Computed values

Calculations on the reaction HCl* + O* → OH* + Cl* on Si-terminated MnP-type RhSi(011) (axes b < a < c) with harmonic transition-state theory on rev-vdW-DF2 (remark: this method missed its lab check on barriers) yield a log10 of the forward reaction rate per site in s⁻¹ at unit coverages and 200 °C of 12.3, a log10 of the forward reaction rate per site in s⁻¹ at unit coverages and 300 °C of 12.4, a log10 of the forward reaction rate per site in s⁻¹ at unit coverages and 400 °C of 12.5 and a log10 of the reverse rate constant in s⁻¹ at 300 °C, per site at unit coverages of -6.8.
With RPBE//rev-vdW-DF2, we obtain for the reaction Mo(N(CH3)2)3(NH2)* → Mo(N(CH3)2)3* + NH2* on Mo/N-terminated β-Mo2N(001) a forward barrier E<sub>a</sub>,fwd, referenced to the adsorbed reactant of 0.33 eV.
With B2GP-PLYP-D3(BJ)//ωB97X-D3(BJ), we obtain for the gas-phase dissociative electron attachment e⁻ + AsCl2(NHMe) → AsCl2 + NHMe⁻ (remark: not checked against measurements) a thermochemical threshold at 0 K of 2.43 eV.
Calculations on Mn_6 adsorbed on a 2D h-BN monolayer (lowest form found, unreacted with the surface) with HSE06+D3(BJ)//r²SCAN+rVV10 (remark: the same calculation in r2SCAN+rVV10 missed its lab check) yield an energy gain per atom on clustering of isolated adatoms (positive if clustering is favorable) of 0.69 eV, a binding energy per atom relative to free atoms (positive = bound) of 1.00 eV and an E<sub>frag</sub> (4 + 2 atoms, fragments adsorbed) of 2.23 eV.
With rev-vdW-DF2, we obtain for the reaction TiF4* + Si* → TiF3* + SiF* on Si-terminated C49-TiSi2(021) (axes a < c < b) (remark: DFT didn't follow the whole path) a Ti-F separation at the saddle point for the dissociating bond of 1.91 Å, a transition-state F–Si distance for the bond being formed of 2.05 Å, a magnitude of the TS imaginary frequency with the slab atoms held fixed of 112 cm⁻¹, a net Bader charge of the adsorbate at the transition state of -0.22 e and a ΔZPE‡ (forward) of -0.03 eV.
Calculations on the reaction BuNH2 → C4H10N* + H* (by C-H scission; BuNH2 = butylamine) on clean Cu(111) (0.88 nm² cell, gas at 10 Pa) with transition-state theory on r²SCAN+rVV10 (remark: this method missed its lab check on sticking probabilities; assumes that the H is carried off; the product is barely a minimum) yield a log10(net TOF / s⁻¹) at 150 °C, without competing reactions of -0.3, a log10(net TOF / s⁻¹) at 250 °C, without competing reactions of 0.3, a log10(net TOF / s⁻¹) at 350 °C, without competing reactions of 0.3 and a log10(net TOF / s⁻¹) at 450 °C, without competing reactions of 0.4.
Calculations on an isolated pair of neutral B and Cs atoms (lowest electronic state found, relative to the separate atoms) with scalar-relativistic LDA (remark: not checked against measurements; the basis may hold a barely bound electron too tightly) yield a potential energy of interaction with the atoms 0.15 Å apart of 9020.2 eV and a potential energy of interaction with the atoms 0.45 Å apart of 812.7 eV.
Calculations on P<sub>O</sub> in sapphire (aluminum oxide) (charge 0, spin 1/2, about C2 symmetry, nucleus: Al with 6 O at 1.86 to 1.97 Å, 4.71 Å from the atom with the most spin, mean of 2 alike) with DD-PBE0 on HSE06 geometries (remark: the isotropic part lacks core polarization) yield an isotropic component of the aluminum-27 hyperfine interaction of 10.3 MHz and an axial part b of the aluminum-27 hyperfine interaction (A∥ = A<sub>iso</sub> + 2b) of 1.25 MHz.
With r²SCAN+rVV10, we obtain for the reaction SiH3Me → SiH2Me* + H* (SiH3Me = methylsilane) on bare Si(100), with buckled dimers (p(2×2)) (1.18 nm² cell) a Si-Si separation at the saddle point (bond formed in the reaction) of 2.81 Å, a H–Si separation at the saddle point for the bond that forms of 1.60 Å, a Si–H separation at the saddle point for the bond that breaks of 1.74 Å, a lower limit of the transition-state imaginary frequency of 139 cm⁻¹ and a zero-point energy difference between the transition state and the separated reactants of 0.00 eV.
Calculations on the reaction C2H4* → CH2CH* + H* on Mo(110) precovered with 8.0 O per nm² (1.12 nm² cell) with harmonic transition-state theory on optB88-vdW//rev-vdW-DF2 (remark: the same calculation in rev-vdW-DF2 missed its lab check on clean surfaces' barriers; the layer rearranges into a higher form than its reference, and a lower one may exist) yield a log10 k<sub>fwd</sub> (s⁻¹) at 200 °C of 5.8, a log10 k<sub>fwd</sub> (s⁻¹) at 300 °C of 7.1, a log10 k<sub>fwd</sub> (s⁻¹) at 400 °C of 8.0 and a log10 of the reverse rate constant in s⁻¹ at 300 °C, per site at unit coverages of 7.7.
With DD-RSH-CAM, we obtain for Li<sub>i</sub> in zirconium dioxide (ZrO<sub>2</sub>) in Pca2<sub>1</sub> (remark: the carriers may be the host's own; a lower state may be missing; this method missed its lab check on levels) a ZPL position for hole capture by a center of charge 0 of 5.63 eV, a relaxation energy E<sub>rel</sub> (hole capture, initial charge 0) of 1.08 eV, an average phonon energy for hole capture in charge state 0 of 64 meV, a Huang–Rhys factor S (lower bound, hole capture, q = 0) of 17.0, a classical barrier for nonradiative hole capture in charge state 0 of 4.80 eV and a luminescence band maximum for radiative capture of a hole by the defect with charge 0 of 4.55 eV.
Calculations on a silicon dangling bond back-bonded to three nitrogen atoms near the interface of Si<sub>3</sub>N<sub>4</sub> on polar GaN faces (1.0 Å into the amorphous Si3N4 from interface 2, the N face, (000-1), of GaN against Si3N4) with hybrid DFT (HSE06) (remark: one site in one model; shallow levels aren't counted) yield a lowest-energy charge state with the Fermi level at the GaN valence band edge of 1 e and a charge state with the lowest formation energy for E<sub>F</sub> at the CBM of GaN of 0.00 e.
Calculations on the reaction O-H* + Ru(cymene)(chd) → O-Ru(chd)(cymene·H)* (Ru(cymene)(chd) = (1,3-cyclohexadiene)(p-cymene)ruthenium) at a full inhibitor layer of bis(dimethylamino)dimethylsilane (bound by SiMe2(NMe2)2 + H* → SiC4H12N* + C2H7N; 2.1 per nm²), less one molecule per cell, on OH-terminated amorphous SiO<sub>2</sub> (4.1 OH nm⁻²) (1.45 nm² cell, gas at 10 Pa) with transition-state theory on HSE06-D3(BJ)//r²SCAN+rVV10 (remark: not checked against measurements; one patch of a glass that a learned potential made; the product can fall back, so it assumes a further step that takes 1 s; the reference layer relaxed to a lower form; the slab has a lower form; with estimated vibrations) yield a log10(net TOF / s⁻¹) at 150 °C, without competing reactions of -22.0, a log10(net TOF / s⁻¹) at 250 °C, without competing reactions of -20.9 and a log10(net TOF / s⁻¹) at 350 °C, without competing reactions of -20.2.
Calculations on the F⁻-assisted Ge–Si hydrolysis step in the aqueous etching of SiGe (modeled by the GeH<sub>2</sub>(SiH<sub>3</sub>)-SiH<sub>3</sub> cluster) (3 further explicit waters, etchant at 1 mol/L, direct path with no adduct) with ωB97M-V/C-PCM//B3LYP-D4 (remark: this method missed its lab check; in ωB97M-V/SMD it lies below a neighboring minimum, so is no barrier from that side) yield a Gibbs free energy of TS2 (2 H transfers) relative to the separated reactants at 25 °C of 163.5 kJ/mol.
Calculations on Rh<sub>Si</sub> in β-silicon nitride (net spin 2 μB at charge -1 and 3 μB at charge -2) with DFT (r2SCAN) yield a mass-weighted displacement ΔQ between charge states -1 and -2 of 1.84 amu^½ Å and a maximum ionic displacement between the -1 and -2 charge states of 0.17 Å.
With RPBE on r²SCAN+rVV10 geometries, we obtain for one Li atom on free-standing pristine monolayer 1T-PtSe2 (remark: not checked against measurements) a penetration barrier through the sheet from the landing site of 1.61 eV.
With optB88-vdW//rev-vdW-DF2, we obtain for AlClI* → AlI* + Cl* on the Al-terminated Al<sub>3</sub>Ti(110) surface (remark: this method puts whole depositions too far uphill) a ΔE of reaction with adsorbates at infinite separation of 0.38 eV.
Calculations on trimethylgallium adsorbed on OH-terminated amorphous HfO<sub>2</sub> (6.7 OH nm⁻²) (1.19 nm² cell) with r²SCAN+rVV10 (remark: not checked against measurements; one patch of a glass that a learned potential made) yield a non-dissociative adsorption energy (negative if bound) of -1.16 eV.
Calculations on the gas-phase reaction LaCp2(hmds) → LaCp2 + hmds (hmds: bis(trimethylsilyl)amido) with ωB97M(2)//PBE0-D3(BJ) (remark: not checked against measurements) yield a reaction enthalpy for bond cleavage at 298 K of 473.6 kJ/mol.
Calculations on substitutional C solute on the In site at the (0001) growth fault (I1) in indium(III) nitride (InN) in P6<sub>3</sub>mc (charge +1) with DFT (r2SCAN) (remark: not checked against measurements) yield a dopant segregation energy at the site closest to the fault plane, taken from the side of the polar fault with the lower dopant energy, negative values meaning segregation is favored of 0.183 eV and a minimum segregation energy over sites near the planar fault, for the side of the polar fault on which the defect has the lower energy, negative if bound to the fault of -0.003 eV.
With LC-ωPBE-D3(BJ)/SMD//B3LYP-D4, we obtain for H<sub>2</sub>PO<sub>4</sub>⁻ attack on a Ge(OH)<sub>3</sub>-OGe(OH)<sub>3</sub> cluster representing GeO<sub>2</sub> with Ge–O bond rupture in aqueous medium (3 further explicit waters, etchant at 1 mol/L, associative path) (remark: this method missed its lab check; the change with temperature is unreliable) a log10 of the per-bond transition state theory rate in s⁻¹ at 80 °C in 1 M etchant of 7.1 and a log10 of the per-bond transition state theory rate in s⁻¹ at 160 °C in 1 M etchant of 6.0.
Calculations on the aqueous cleavage of the Si-N bond of Si(OPO(OH)2)(OH)2-NHSiH3 (a cluster model of nitride in phosphoric acid) by HF2⁻ (3 further explicit waters, etchant at 1 mol/L, associative path) with r²SCAN-D4/SMD//B3LYP-D4 (remark: this method missed its lab check) yield a G(reactant complex) − G(separated reactants) at 25 °C of -37.3 kJ/mol, a relative Gibbs energy of TS1 (Si-F bond forming and H transfer, 25 °C, separated reactants taken as zero) of -8.9 kJ/mol, a ΔG(INT1, adduct) at 25 °C relative to separated reactants of -43.9 kJ/mol, a Gibbs free energy of TS2 (3 H transfers) relative to the separated reactants at 25 °C of -25.0 kJ/mol, a G(INT2, adduct) − G(separated reactants) at 25 °C of -58.9 kJ/mol and a Gibbs energy ΔG of the Si–N bond-breaking transition state TS3 at 25 °C referenced to infinitely separated reactants of -44.4 kJ/mol.
Calculations on Al,Y-codoped polar orthorhombic (Pca2_1) Hf<sub>0.5</sub>Zr<sub>0.5</sub>O<sub>2</sub> with Al on 6.25% and Y on 6.25% of the cation sites and compensating vacancies on 3.12% of the O sites (stress-free, one quasi-random Hf14Zr14Al2Y2O62 cell, single domain, axis 1 the long one and 3 along the polarization as counted from fluorite) with r²SCAN+rVV10 (remark: not checked against measurements) yield a stiffness tensor element c<sub>11</sub> of 327 GPa, a stiffness tensor element c<sub>22</sub> of 381 GPa, a stiffness tensor element c<sub>33</sub> of 367 GPa, a stiffness tensor element c<sub>23</sub> of 130 GPa, a stiffness tensor element c<sub>13</sub> of 113 GPa and a stiffness tensor element c<sub>12</sub> of 145 GPa.
With ωB97X-D3(BJ), we obtain for gaseous InMe2(nPr)⁺ (doublet, cation of: dimethyl(propyl)indium) a shortest centre–ligand In–C bond distance of 2.093 Å, a longest center-to-ligand In–C distance of 2.529 Å, a smallest C–In–C valence angle of 98 deg and a largest ∠C–In–C of 163 deg.
With PBEsol on r²SCAN geometries, we obtain for Cu impurity in zirconium monocarbide (ZrC) in Fm-3m (rich limits set by the pure elements or spontaneous vacancies, ignoring other compounds) (remark: the same calculation in r2SCAN missed its lab check; this route is in doubt) a Q (V_Zr mechanism, equilibrium, Zr-rich, from the most stable site) of 12.50 eV and an equilibrium activation energy for diffusion by the Zr vacancy mechanism, relative to its most stable site (C-rich limit) of 9.59 eV.
With DFT (r2SCAN), we obtain for a Ga atom (bonded to 4 O; 3.84 Å from the defect) at an O vacancy holding one H (charge +1; as H on metal; the missing O was bonded to 1 In, 1 Ga and 2 Zn; nearest metals Zn at 1.8 Å, In at 2.2 Å, Zn at 2.3 Å, Zn at 3.0 Å and Ga at 3.1 Å) in amorphous InGaZnO4 (cooled at 3 K/ps) (remark: such values missed their lab check; a learned potential made the glass) a ⁷¹Ga C_Q of 7.4 MHz and an EFG asymmetry parameter η of 0.40.
Calculations on the electron-attachment-induced cleavage of vapor-phase SiCl(SH) into neutral Si(SH) and the atomic chlorine anion with ωB97M-V//ωB97X-D3(BJ) (remark: not checked against measurements) yield a thermochemical threshold at 0 K of 0.85 eV.
Calculations on gaseous AsF with PBE0-D3(BJ) yield a d_As-F (central atom-ligand bond) of 1.740 Å, an IAO atomic charge at the As centre of 0.50 e and an atoms-in-molecules (AIM) charge of the central As atom of 0.68 e.
Calculations on an N atom (bonded to N, and to Ir of the surface) of intact adsorbed N2O on clean Ir(111) (coverage 0.98 per nm²) with RPBE ΔSCF on r²SCAN+rVV10 geometries (remark: not checked against measurements; at best metastable, as a reacted form is lower) yield a N 1s XPS BE shift (ref. N bonded to N in N<sub>2</sub>O gas, adsorbate-free surface WF added) of -5.51 eV.
Calculations on an isolated pair of neutral Cs and Lu atoms (lowest electronic state found, classical scattering by the repulsive part of the potential, by centre-of-mass energy) with scalar-relativistic CCSD(T) (remark: not checked against measurements; less sure, as one determinant describes the pair poorly) yield a diffusion cross-section Q⁽¹⁾ at E = 100 eV of 6.02 Å², a diffusion cross-section Q⁽¹⁾ at E = 300 eV of 3.75 Å² and a diffusion cross-section Q⁽¹⁾ at E = 1000 eV of 2.10 Å².
Calculations on gaseous BMe2(PH3)⁻ (singlet, anion of: dimethyl(phosphine)boron) with ωB97X-D3(BJ) yield a distance from central B to ligand C of 1.593 Å, a d(B–P) of 1.850 Å, a C–B–C valence angle of 119 deg and a ∠C–B–P of 121 deg.
With DFT (r2SCAN), we obtain for Os<sub>C</sub> in cubic diamond (carbon) (net spin 0 μB at charge 0 and 1 μB at charge -1) (remark: one charge would lose its carrier to a band; this method missed its lab check) a charge-state transition level (−/0) referenced to the VBM of 4.54 eV and a charge-state transition level (−/0) under the CBM of -0.18 eV.